Computed values

| compound | space group | system | theory | remark | result | expt. |
|---|---|---|---|---|---|---|
| rhombohedral Ba2SrRu3O9 | R-3m, no. 166 | pressurized to 3 GPa | DFT (LDA) | - | density of states within about 0.4 eV of the Fermi level 0.590 states/eV per atom | - |
| cubic NbCo2Ag | Pm-3m, no. 221 | - | LAK | - | density of states within about 0.4 eV of the Fermi level 0.746 states/eV per atom; energy relative to the Fm-3m order -38.89 meV/atom | - |
| orthorhombic Y3Cu4Ge4 | Immm, no. 71 | [001] axis strained uniaxially by +1.5% | DFT-HSE06 | doubtful: the average over energy may be far from the value at the Fermi level itself, and can even change the other way | density of states within about 0.4 eV of the Fermi level 0.174 states/eV per atom | - |
| tetragonal CoAg6Al | P4/mmm, no. 123 | +1.5% (001) biaxial strain | DFT-r2SCAN | - | density of states within about 0.4 eV of the Fermi level 0.330 states/eV per atom; largest spin moment on one atom 1.991 μB | - |
| trigonal Pt4S3SeTe4 | P3m1, no. 156 | - | rev-vdW-DF2 | doubtful | density of states within about 0.4 eV of the Fermi level 0.577 states/eV per atom | - |
| tetragonal Mg2GdAg | I4/mmm, no. 139 | - | PBEsol+U | - | density of states within about 0.4 eV of the Fermi level 0.484 states/eV per atom; largest spin moment on one atom 7.332 μB | - |
| Sc2In3Ga2N7 | I4mm | at 6 GPa | DFT-PBEsol | - | density of states within about 0.4 eV of the Fermi level 0.083 states/eV per atom | - |
| Hf4GaS8 | F-43m | on the lattice of Ti4GaS8 | optB86b-vdW | - | density of states within about 0.4 eV of the Fermi level 0.351 states/eV per atom | - |
| triclinic Pt2S3Te | P-1, no. 2 | - | DFT-PBEsol | - | density of states within about 0.4 eV of the Fermi level 0.231 states/eV per atom | - |
| orthorhombic Sr3Cd2SnGe | Imm2, no. 44 | - | DFT-r2SCAN | - | density of states within about 0.4 eV of the Fermi level 0.487 states/eV per atom | - |
| trigonal Ni5Cu3In4 | P3m1, no. 156 | pressurized to 8 GPa | TM | - | density of states within about 0.4 eV of the Fermi level 0.529 states/eV per atom | - |
| orthorhombic Co6Ga5Al | Cmmm, no. 65 | - | DFT-PBEsol | - | density of states within about 0.4 eV of the Fermi level 0.600 states/eV per atom; shear modulus (Hill average) 84.04 GPa; Young's modulus (Hill average) 221.2 GPa; Poisson's ratio (Hill average) 0.316; longitudinal speed of sound in a polycrystal 5.945 km/s; transverse speed of sound in a polycrystal 3.083 km/s | - |
| trigonal Ni8AuInSn2 | P3m1, no. 156 | - | WC | - | density of states within about 0.4 eV of the Fermi level 0.919 states/eV per atom | - |
| hexagonal W2MoCrN4 | P-6m2, no. 187 | - | DFT-HSE06 | - | density of states within about 0.4 eV of the Fermi level 0.419 states/eV per atom | - |
| Ga2B4N3P3 | P3m1 | - | DFT-r2SCAN | - | density of states within about 0.4 eV of the Fermi level 0.115 states/eV per atom | - |
| Ir3WO8 | Immm | - | DFT-r2SCAN | doubtful | density of states within about 0.4 eV of the Fermi level 0.349 states/eV per atom; spin polarisation near the Fermi level 24.07 % | - |
| trigonal Zr5Se6Te4 | P-3m1, no. 164 | +1% (0001) biaxial strain | DFT (LDA) | - | density of states within about 0.4 eV of the Fermi level 0.290 states/eV per atom | - |
| monoclinic AgBi2F8 | C2/m, no. 12 | pressurized to 20 GPa | mBEEF | doubtful: the average over energy may be far from the value at the Fermi level itself, and can even change the other way | density of states within about 0.4 eV of the Fermi level 0.254 states/eV per atom | - |
| trigonal Sn5Ge3Pb4 | P3m1, no. 156 | - | DFT-r2SCAN | - | density of states within about 0.4 eV of the Fermi level 0.263 states/eV per atom | - |
| Ba3CaPb2O9 | P-3m1 | - | BEEF-vdW | - | density of states within about 0.4 eV of the Fermi level 0.898 states/eV per atom | - |
| L10 NiFe | P4/mmm, no. 123 | [100] axis strained uniaxially by +1.5% | DFT-r2SCAN | not the ground state | density of states within about 0.4 eV of the Fermi level 0.841 states/eV per atom; spin polarisation near the Fermi level 4.06 %; largest spin moment on one atom 2.961 μB | unstrained Fe0.5Ni0.5 (alloy, Fm-3m): ordered moment = 2.6 μB (for Fe, neutron diffraction and magnetometry) |
| Al5Ga3N4As4 | Cm | - | DFT (LDA) | - | density of states within about 0.4 eV of the Fermi level 0.131 states/eV per atom | - |
| RuIr2Co | Pmmm | spins up-up-down | MS0 | - | density of states within about 0.4 eV of the Fermi level 0.855 states/eV per atom; spin polarisation near the Fermi level -1.05 %; largest spin moment on one atom 1.669 μB | - |
| orthorhombic BeHgPbSe4 | Ama2, no. 40 | - | MS2 | - | density of states within about 0.4 eV of the Fermi level 0.302 states/eV per atom | - |